YHfFe₂CGe₂ [Cm], at 2.5 GPa by SG4 → mean atomic volume 14.3 Å3/atom